Computed values

the third transition state in the aqueous cleavage of the Si-Sn bond of Si(OH)3-SnH3 (a cluster model of SiGeSn) by F⁻ (3 further explicit waters, etchant at 1 mol/L, associative path; at this point: H transfer) was studied in B3LYP-D4/C-PCM, where its interatomic distance r(Si-Sn) for the bond to the departing group equals 4.099 Å and its modulus of the imaginary frequency ω_i equals 1139 cm⁻¹.